DFT results

| Crystal | Symmetry | Theory | Atomic volume [Å^3/atom] |
|---|---|---|---|
| Sc6CoTe2 | P-62m | SevenNet-l3i5 (machine-learned potential) | 21.7 |
| monoclinic ordered Ge₀.₃₇₅Si₀.₆₂₅ | C2/c, monoclinic | PET-OMAD-S (machine-learned potential) | 20.9 |